Computed values

| Formula | Space group | Case | Method | Remark | Result |
|---|---|---|---|---|---|
| amorphous In<sub>2</sub>O<sub>3</sub> | - | In atom (bonded to 6 O; 2.84 Å from the defect) at interstitial H (charge -1; as H on metal; nearest metals In at 1.9 Å, In at 2.0 Å, In at 2.8 Å, In at 2.8 Å and In at 3.1 Å) | r²SCAN | such values missed their lab check, which had only other elements; a learned potential made the glass; usually not the lowest form at this charge; includes a lasting rearrangement of the glass | indium-115 quadrupolar coupling C_Q 309 MHz; quadrupolar asymmetry parameter η<sub>Q</sub> 0.53 |
| β-ZrF4(100) | - | ligand transfer F* + AlCl(CH3)2 → CH3* + AlFCl(CH3), which hands CH3 to a top Zr atom (originally bonded to 6 F), 1.54 nm² cell | r2SCAN+rVV10 | - | r(C-Zr) at the TS, bond formed 2.27 Å; r(Al-F) at the TS, bond formed 1.74 Å; aluminum-carbon distance in the transition-state geometry, for the bond that breaks 2.64 Å; fluorine-zirconium distance in the transition-state geometry, for the bond that breaks 2.19 Å; ω<sub>imag</sub> at the TS, lower bound on its absolute value 127 cm⁻¹ |
| bare (100)-oriented germanium surface with asymmetric dimers in a primitive (2×2) pattern | - | O atom (bonded to 2 Ge of the surface) of reacted N2O (split into N2 (with no bond to the surface) and O (on Ge)), at a coverage of 0.78/nm² | r2SCAN ΔSCF on r2SCAN+rVV10 geometries | other products may be lower | O 1s binding energy (referenced to the vacuum level of the adsorbate-free surface, calibrated to one measured line) 534.76 eV |
| 3-atom Ir cluster on hydroxylated α-Al<sub>2</sub>O<sub>3</sub>(0001), with 15.3 bridging OH per nm² | - | lowest-energy structure found, unreacted with the surface | r2SCAN+rVV10 | this method missed its lab check | binding energy per atom relative to isolated adatoms (positive = bound) 2.22 eV; energy to remove one atom from the cluster as an isolated adatom 3.38 eV; E/atom above the bulk metal 3.96 eV; average binding energy per atom of the supported cluster, free-atom reference (positive = bound) 3.62 eV |
| amorphous Si<sub>3</sub>N<sub>4</sub> with surface densities of 4.3 NH<sub>2</sub> and 4.3 NH per nm² | - | reaction [C4H11O3Si]* + Mo(CO)6 → [C4H11O3Si]Mo(CO)5* + CO at a full inhibitor layer of butyltrihydroxysilane (bound by Si(nBu)(OH)3 + NH2* → SiC4H11O3* + NH3; 3.4 per nm²), less one molecule per cell,, surface cell area 1.16 nm² | rev-vdW-DF2//r2SCAN+rVV10 | not checked against measurements; an unconfirmed saddle; its edge-sharing tetrahedra may be unusually reactive; one patch of a glass that a learned potential made; the reference layer relaxed to a lower form; the slab has a lower form | TS energy relative to separated reactants 0.72 eV; activation energy E<sub>a</sub> referenced to the adsorbed state 1.46 eV |
| a-InGaZnO<sub>4</sub> (low density, 4.75 g/cc) | - | Ga atom (bonded to 4 O; 2.72 Å from the defect) at an O vacancy (charge 0; the missing O was bonded to 1 In, 1 Ga and 1 Zn; nearest metals In at 1.5 Å, Zn at 1.7 Å, Ga at 2.7 Å, Zn at 2.9 Å and Zn at 3.5 Å) | HSE06 on r2SCAN geometries | such values missed their lab check; a learned potential made the glass; includes a lasting rearrangement of the glass | ⁷¹Ga quadrupole coupling C_Q (eQV_zz/h) 27.2 MHz |
| 4H-SiC | P63mc | Cu on Si's site, on the hexagonal site of Si, net spin 3 μB at charge 0 and 2 μB at charge -1 | HISS + one-dimensional multiphonon theory with HSE06 coupling | other routes probably dominate; such values missed their lab check badly, and real capture can be far faster | hole trapping cross-section at 300 K, direct multiphonon mechanism, trap charge -1 before capture 2e-23 cm² |
| H<sub>2</sub>O adsorbed on the clean RuAl(110) surface | - | 1.00 intact molecules per nm² | r2SCAN+rVV10 | - | q<sub>ads</sub> (Bader, net) 0.04 e; change in work function on adsorption (ΔΦ) -0.58 eV |
| the aqueous cleavage of the Si-Si bond of Si(OSiH3)(SiH3)2-SiH3 (a cluster model of silicon under its native oxide) by water | - | 3 further explicit waters, in pure water, associative path | r2SCAN-D4/SMD//B3LYP-D4 | this method missed its lab check; in ωB97M-V/SMD it lies below a neighboring minimum, so is no barrier from that side | free energy of the third transition state (3 hydrogen transfers) relative to the isolated reactants at 25 °C 81.5 kJ mol⁻¹ |
| reaction TaCp(CO)4* → Ta(cyclo[CCHCHCHCH])(CO)4* + H* on Al-terminated Al3Ta(110) | - | - | RPBE//rev-vdW-DF2 | this method puts whole depositions too far uphill | surface reaction energy ΔE, each adsorbate in its own cell -0.20 eV |
| 2L InSe in the parallel AbbA BccB structure | - | compressed along the stacking direction at 0.5 GPa, stacking written bottom first, anions in caps | r2SCAN+rVV10 | not checked against measurements | valence band edge vs. the vacuum level above the top surface (at 0.19 of the way along Γ→K) -5.903 eV; layer-projected weight of the valence band maximum (VBM) on layer 1 from the bottom 50 %; layer-projected weight of the valence band maximum (VBM) on layer 2 from the bottom 50 %; conduction band minimum at Γ relative to the top vacuum level -4.414 eV; layer-projected weight of the conduction band minimum (CBM) on layer 1 from the bottom 48 %; layer-projected weight of the conduction band minimum (CBM) on layer 2 from the bottom 52 % |
| Os<sub>2</sub>Al<sub>3</sub> | I4/mmm, #139 | native Os interstitial | RPBE + transition-state theory with r2SCAN vibrations | the same calculation in r2SCAN missed its lab check on diffusion in compounds; its lowest form is Os on Al's site plus Al interstitial; a lower path may exist; uses lower magnetic states in which it wasn't relaxed | lg D of the defect itself, ⊥ c, 300 °C, D in cm² s⁻¹ -5.9 |
| gas-phase reaction CH3C(CH2)OH → CH2C(CH2)OH + H | - | - | a collision-limit estimate on ωB97M-V//PBE0-D3(BJ) with Lindemann falloff | not checked against measurements | log10 of the upper-bound first-order rate constant (s⁻¹) at 300 °C under 100 Pa of N<sub>2</sub> -17.6 |
| gas-phase DEA channel AsH(CH=CH2) + e⁻ → C<sub>2</sub>H<sub>3</sub>⁻ + AsH | - | - | ωB97M-V//ωB97X-D3(BJ) | not checked against measurements | thermodynamic threshold (T = 0 K) 2.32 eV |
| bare Ag(111) | - | ordered monolayer of the phosphonic acid C10H6F17O3P (R-PO(OH)2 → RPO3H* + ½ H2, R = 1H,1H,2H,2H-perfluorodecyl), 2.32 molecules per nm², 1 per cell | rev-vdW-DF2 | not checked against measurements | ΔE<sub>rxn</sub> per molecule (vs uncoated surface + gas, negative if favourable) -1.63 eV; monolayer formation energy per unit area from the uncoated surface and the gas (negative if favourable) -3.8 eV/nm²; WF of the uncoated surface 4.78 eV |
| regular Al-O bond near the interface of Al2O3 on cation-terminated In0.5Ga0.5As(001) | - | 1.3 Å into the amorphous Al2O3 from interface 1, the upper cation-terminated (001) face of In0.5Ga0.5As against Al2O3, total charge 0, reaction: among the atoms of Al-O + H2, a step that breaks Ga-O, O-Al, O-Al and H-H and forms Ga-H, In-O and O-H | HSE06 | one path at one site in one model; not checked against measurements | energy change from the isolated neutral site and gaseous H<sub>2</sub> to the final state 1.31 eV |